Simulation summary

We ran DFT (PBEsol) on Li<sub>2</sub>MnBr<sub>2</sub>Cl<sub>2</sub> (No. 25) and found that its Voigt–Reuss–Hill shear modulus is 14.17 GPa, its Young's modulus E in the Hill approximation is 35.49 GPa, its highest spin magnetic moment among all atomic sites is 4.430 μB, its Voigt-Reuss-Hill Poisson ratio ν<sub>VRH</sub> is 0.253, its speed of sound (longitudinal, polycrystalline) is 3.556 km/s and its S-wave velocity of the polycrystalline material is 2.046 km/s. We ran PET-OMAD-S (machine-learned potential) on Ta<sub>4</sub>W<sub>5</sub> (No. 139) and found that its Voigt–Reuss–Hill shear modulus is 79.73 GPa, its Young's modulus E in the Hill approximation is 215.2 GPa, its elastic tensor component C<sub>11</sub> is 339.7 GPa, its elastic tensor component C<sub>12</sub> is 189.5 GPa, its elastic tensor component C<sub>13</sub> is 182.5 GPa and its elastic tensor component C<sub>33</sub> is 354.7 GPa. When W<sub>2</sub>P<sub>3</sub> (No. 12) is calculated with PET-OMAD-S (machine-learned potential), the Voigt–Reuss–Hill shear modulus is 95.20 GPa, the Young's modulus E in the Hill approximation is 235.0 GPa, the Voigt-Reuss-Hill Poisson ratio ν<sub>VRH</sub> is 0.234, the speed of sound (longitudinal, polycrystalline) is 5.223 km/s, the S-wave velocity of the polycrystalline material is 3.078 km/s and the Debye temperature from elastic wave velocities is 409.7 K. We ran DFT (PBEsol) on ZnSnPAs (No. 24) and found that its Voigt–Reuss–Hill shear modulus is 36.35 GPa, its Young's modulus E in the Hill approximation is 92.31 GPa and its Voigt-Reuss-Hill Poisson ratio ν<sub>VRH</sub> is 0.270. We ran PET-MAD-S 1.6 (machine-learned potential) on Cd<sub>2</sub>ZnS<sub>2</sub>Te (No. 44) and found that its Voigt–Reuss–Hill shear modulus is 18.55 GPa, its Young's modulus E in the Hill approximation is 49.96 GPa, its Voigt-Reuss-Hill Poisson ratio ν<sub>VRH</sub> is 0.347, its speed of sound (longitudinal, polycrystalline) is 3.947 km/s, its S-wave velocity of the polycrystalline material is 1.913 km/s and its Debye temperature from elastic wave velocities is 215.2 K. When Ag2InBS4 (I-4) is calculated with SevenNet-l3i5 (machine-learned potential), the Voigt–Reuss–Hill shear modulus is 16.24 GPa, the Young's modulus E in the Hill approximation is 44.97 GPa, the elastic tensor component C<sub>11</sub> is 85.12 GPa, the elastic tensor component C<sub>12</sub> is 58.51 GPa, the elastic tensor component C<sub>13</sub> is 56.04 GPa and the elastic tensor component C<sub>33</sub> is 74.68 GPa. We ran SevenNet-0 (machine-learned potential) on Li<sub>2</sub>HgSiSe<sub>4</sub> (No. 121) and found that its Voigt–Reuss–Hill shear modulus is 11.39 GPa, its Young's modulus E in the Hill approximation is 30.16 GPa, its elastic tensor component C<sub>11</sub> is 42.90 GPa, its elastic tensor component C<sub>12</sub> is 27.07 GPa, its elastic tensor component C<sub>13</sub> is 22.28 GPa and its elastic tensor component C<sub>33</sub> is 32.70 GPa. When Ti<sub>4</sub>Cu<sub>3</sub> (No. 191) is calculated with PET-OMAD-S (machine-learned potential), the Voigt–Reuss–Hill shear modulus is 54.47 GPa, the Young's modulus E in the Hill approximation is 142.4 GPa, the elastic tensor component C<sub>11</sub> is 206.0 GPa, the elastic tensor component C<sub>12</sub> is 86.24 GPa, the elastic tensor component C<sub>13</sub> is 83.85 GPa and the elastic tensor component C<sub>33</sub> is 186.2 GPa.